r²SCAN+rVV10 gives wurtzite AlN with Dy on 8.33% of the cation sites (stress-free, one quasi-random Al44Dy4N48 cell, uniform polarization reversal through the layered hexagonal structure) (remark: this method missed its lab check; real films switch at far lower fields) an intrinsic coercive field from max. dE/dP along the path, forward switching of 29.2 MV/cm and an intrinsic coercive field for backward switching, from the steepest slope of the energy path of 29.1 MV/cm.

HSE06 ΔSCF on r²SCAN geometries gives P on Si's site next to Zr on Si's site in alpha-quartz SiO2 [P3221] (charge +1, atom: O with 1 P at 1.51 Å and 1 Zr at 2.03 Å, 1.5 Å from the defect) (remark: such values missed their lab check) a ΔBE(O 1s) vs. defect-free bulk of 1.53 eV.

LC-ωPBE-D3(BJ)/SMD//B3LYP-D4 with no outer waters predicts that the aqueous equilibrium [Zn(H2O)6]²⁺ + CO3²⁻ ⇌ [Zn(HCO3)(OH)(H2O)3] + 2 H2O (ligand, in any protonation state: carbonate) (remark: the same calculation in ωB97M-V/SMD missed its lab check; the method's mean absolute error on like measurements is 8.8 log units) has a log₁₀ K_bind (25 °C) of 15.5.

r²SCAN+rVV10 predicts that W_6/1T-HfS2 (monolayer) (lowest form found, unreacted with the surface) (remark: this method missed its lab check; rests on an intact structure that is metastable against reacting with the surface) has a per-atom dissociation energy of the supported cluster into isolated adatoms of 0.99 eV, a detachment energy of one atom to an isolated adatom of 2.17 eV, a formation energy per atom with respect to bulk metal of 3.02 eV, an energy released per atom on forming the adsorbed cluster from free gas-phase atoms (positive if exothermic) of 5.33 eV, an E_4 + E_2 − EN (adsorbed clusters, N the total number of atoms) of 4.44 eV and an E_3 + E_3 − EN (adsorbed clusters, N the total number of atoms) of 4.46 eV.

r²SCAN+rVV10 predicts that the etch step (*Si)SiI3 + I(g) → *Si• + SiI4(g) (I• breaking the last Si-Si back bond; once the site has reacted with 2 HI) on Si(100)-(2×1), with one H on each dimer atom (1.18 nm² cell) (remark: this method missed its lab check on barriers; a barrierless path may exist; a lower path may exist; its electronic state is in doubt; other bonds change too; semilocal DFT tends to lower or remove radicals' barriers) has an Ea from the adsorbed state of 1.31 eV and an activation energy of the reverse reaction, measured from the adsorbed products of 2.20 eV.

DD-PBE0 on HSE06 geometries gives Mg on Al's site in alpha-Al2O3 [R-3c] (charge +1, spin 1, about C1 symmetry, nucleus: O with 3 Al at 1.86 to 2.04 Å, 6.18 Å from the atom with the most spin) an isotropic ¹⁷O HFCC of -25.8 MHz, an axial component of the ¹⁷O hyperfine tensor, (A∥ − A_iso)/2 of -56.4 MHz, an e²qQ/h for ¹⁷O of -12.6 MHz and a N↑ − N↓ in the atom's Voronoi cell of 0.715 electrons.

DFT (r2SCAN) predicts that an H atom (of a hydroxyl; nearest O at 0.976 and 2.07 Å; its O has In at 2.24 Å (which has 6 O), In at 2.28 Å (5 O), In at 2.29 Å (6 O)) at interstitial H (charge -1; as a hydroxyl; nearest metals In at 2.6 Å, In at 2.7 Å, Ga at 2.8 Å, In at 2.8 Å and In at 3.0 Å) in amorphous indium-gallium oxide (1:1 In:Ga) (remark: such values missed their lab check, which had only other elements; a learned potential made the glass; the structure isn't a minimum in HSE06; metals trap two of the electrons, and in HSE06 such forms are almost never as stable as charge +1; includes a lasting rearrangement of the glass) has a ²H NMR quadrupolar coupling parameter C_Q of 0.266 MHz and an electric field gradient asymmetry parameter of 0.03.

rev-vdW-DF2 gives Sc in place of one Al atom 4.2 Å below the Al/Ni-terminated NiAl(110) surface (remark: this method missed its lab check on pure metals) a reaction energy ΔE for host + Sc(s) → Sc-substituted host + Al(s) of 0.47 eV.

harmonic transition-state theory on rev-vdW-DF2 predicts that the reaction Ir(acac)(CO)2* → Ir(acac)(CO)* + CO* on Ir(111) precovered with 5.0 O per nm² (1.61 nm² cell, acac: acetylacetonate) (remark: this method missed its lab check on clean surfaces' barriers; may be too fast, as any rise to the separated fragments isn't counted) has a log10 of the forward rate coefficient in s⁻¹ at 200 °C of 7.2, a log10 of the forward rate coefficient in s⁻¹ at 300 °C of 8.2, a log10 of the forward rate coefficient in s⁻¹ at 400 °C of 9.0 and a log10 of the unblocked reaction probability per gas-surface encounter at 300 °C (no blocking by the layer) of 0.0.

r²SCAN+rVV10 predicts that wurtzite GaN with Gd on 16.7% of the cation sites ((0001) film at -1% biaxial strain, one quasi-random Ga40Gd8N48 cell) (remark: not checked against measurements) has a stiffened longitudinal acoustic velocity along c of 6.84 km s⁻¹.

PBEsol ΔSCF on r²SCAN+rVV10 geometries gives a Cl atom (in C3H7ClSi; bonded to Si, and to Co of the surface) of reacted Si(nPr)Cl3 (split into C3H7ClSi (on Co) and 2 × Cl (on Co)) on Co(0001) (clean surface) (coverage 1.19 per nm²) (remark: not checked against measurements; other products may be lower) a core-level Cl 2p3/2 binding-energy shift (relative to Cl bonded to Si in gaseous Si(nPr)Cl3, after adding the adsorbate-free surface's work function) of -2.24 eV.

B3LYP-D4/C-PCM gives the second transition state in the aqueous cleavage of the Si-N bond of Si(NH2)2(OH)-NHSiH3 (a cluster model of silicon nitride) by OH⁻ with N(CH3)4⁺ (3 further explicit waters, etchant at 1 mol/L, its parts already together, associative path; at this point: H transfer) a distance between the central Si and the leaving N of 1.970 Å and an imaginary frequency magnitude of 957 cm^-1.

r²SCAN + Boltzmann transport with a constant mean free path gives TiBe12 [I4/mmm] (r2SCAN structure) (remark: this method missed its lab check; so anisotropic that a polycrystal's value can lie far from the mean) a nH(295 K) from the magnitude of the mean Hall coefficient of 2.15 ×10²² cm⁻³ and a carrier Hall mobility normalised to a mean free path of 1 nm at 295 K of 2.38 cm²/Vs.

DD-PBE0 + transition-state theory with r²SCAN prefactors predicts that missing oxygen atom in an amorphous InGaZnO4 network quenched at 3 K/ps (168-atom sample no. 8) (remark: a learned potential made the glass; not checked against measurements; corrected for the glass's own relaxation) has a log10 diffusion coefficient (cm²/s) of the defect with charge +2 at T = 100 °C of -23.5, a log10 diffusion coefficient (cm²/s) of the defect with charge +2 at T = 200 °C of -18.8, a log10 diffusion coefficient (cm²/s) of the defect with charge +2 at T = 300 °C of -15.8 and a log10 diffusion coefficient (cm²/s) of the defect with charge +2 at T = 400 °C of -13.7.

TASK on r²SCAN geometries predicts that In2O3 (Ia-3) with La on 6.25% of the In sites (1.9×10²¹ cm⁻³) (periodic array of neutral dopants, site beside 6 O, at the undoped r2SCAN lattice, site symmetry 2, no spin-orbit coupling) (remark: not checked against measurements; another form is close in energy, and other methods may prefer it; other states lie between the host-like edges) has a calculated energy gap between the highest occupied and lowest unoccupied bands of the doped cell on the k-point mesh of 2.886 eV.

DFT (r2SCAN) predicts that rock salt GaN with Ca on 25% of the cation sites and Hf on 25% of the cation sites (stress-free, one quasi-random Ga24Ca12Hf12N48 cell) (remark: the same calculation in r2SCAN+rVV10 missed its lab check) has an energy referenced to the wurtzite polymorph of 168.3 meV per formula unit.